{"formula": "SrBi2O4", "sg": "C2/m", "case": "Na substituting for Bi (site 2 of 2), 1 in 8", "xc": "LDA", "remark": "doubtful: it includes the strain energy of another functional's geometry", "substitution energy [eV]": 2.47}
{"formula": "In3Al5P8", "sg": "R3m", "case": "Si_P (site 1 of 8), 1/24 substitution", "xc": "mBEEF", "remark": "doubtful: it includes the strain energy of another functional's geometry", "substitution energy [eV]": 2.28}
{"formula": "Ag4TeO4S", "sg": "P2_13", "case": "As_O (site 2 of 2), 1/16 substitution", "xc": "r2SCAN", "substitution energy [eV]": 3.71}
{"formula": "HfZrTi2N4", "sg": "P4mm", "case": "Pb_Ti (site 2 of 2), 1/8 substitution", "xc": "PBEsol", "substitution energy [eV]": 7.65}